| crystal | space group | case | theory | remark | result |
|---|---|---|---|---|---|
| bare W(110) surface relative to amorphous SiO₂ with 4.1 OH nm⁻² | - | initial uptake of HfCl4 with no inhibitor, 10 Pa precursor partial pressure | transition-state theory on r2SCAN+rVV10 (no better than guessing on published processes) | this method missed its lab check on sticking probabilities; first steps on ideal surfaces, not a film's selectivity; one patch of a glass that a learned potential made; the slab has a lower form; this approach missed its lab check on selectivity; uptake on W(110) may be too high | log10 of the uptake rate on W(110) over that on SiO2 (150 °C) 0.0; log10 of the uptake rate on W(110) over that on SiO2 (250 °C) 0.0; log10 of the uptake rate on W(110) over that on SiO2 (350 °C) 0.0 |
| polar orthorhombic (space group No. 29) HfO₂ co-substituted with Y (3.12% of cation sites) and Gd (3.12% of cation sites) plus compensating O-site vacancies (1.56% of O sites) | - | stress-free, Hf₃₀YGdO₆₃ SQS supercell, one configuration | r2SCAN+rVV10 | - | density 10.236 g/cm³; effective polar phonon frequency 304 cm-1 |
| zinc-blende GaP | F-43m | Si on P's site, charge -1, no free-carrier scattering, 1e20 defects/cm³ | PBEsol (partly with r2SCAN force constants) + T-matrix and Boltzmann transport | the same calculation in r2SCAN missed its lab check on dopants that give free carriers | mean phonon-defect scattering rate from the mass change alone (0.5 THz) 1.9e-05 ns⁻¹; mean phonon-defect scattering rate from the mass change alone (1 THz) 0.00033 ns⁻¹; mean phonon-defect scattering rate from the mass change alone (1.5 THz) 0.0020 ns⁻¹; mean phonon-defect scattering rate from the mass change alone (2 THz) 0.0095 ns⁻¹; mean phonon-defect scattering rate from the mass change alone (3 THz) 0.081 ns⁻¹ |
| aqueous equilibrium [Fe(CN)5(H2O)]²⁻ + CN⁻ ⇌ [Fe(CN)6]³⁻ + H2O | - | ligand, in any protonation state: cyanide | r2SCAN-D4/SMD//B3LYP-D4 with 12 explicit outer waters | the same calculation in ωB97M-V/SMD missed its lab check; the method's mean absolute error on like measurements is 1.9 log units | log10 of the binding constant at 25 °C 7.2 |
| amorphous ZrO2 | - | one H2O molecule, at one cell's lowest site, centred 1.95 Å from the nearest atom of the undisturbed glass, closest contact H to O 1.36 Å | rev-vdW-DF2 on r2SCAN+rVV10 geometries | not checked against measurements; a learned potential made the glass; bonds of the glass change; for the intact gas, which may also react with the glass | solution energy (from the free gas, negative if bound) -0.10 eV |
| In-Ga-Zn oxide (amorphous, 1:1:4 metal atomic ratio) | - | O atom (bonded to 1 Ga and 2 Zn; 3.93 Å from the defect) at an O vacancy (charge 0; the missing O was bonded to 4 Zn; nearest metals Zn at 1.7 Å, Zn at 1.9 Å, Zn at 1.9 Å, Zn at 3.0 Å and In at 3.4 Å) | HSE06 on r2SCAN geometries | such values missed their lab check; a learned potential made the glass | quadrupole coupling C_Q of ¹⁷O -2.86 MHz |
| decomposition of adsorbed Ni(acac)2 to adsorbed Ni(CH₃C(O)CHC(CH₂)O)(acac) and adsorbed atomic hydrogen on Ni(111) | - | acac: acetylacetonate | optB88-vdW//rev-vdW-DF2 | the same calculation in rev-vdW-DF2 missed its lab check | activation barrier from the adsorbed reactant 0.49 eV; energy of the transition state relative to the gas-phase reactant -1.69 eV |
| c-diindium trioxide | - | Sn_In, Wyckoff 8a site, 6-fold coordinated by O, mean neighbour distance 2.18 Å | r2SCAN | - | Bader charge of the Sn atom (defect charge +1) 2.54 e |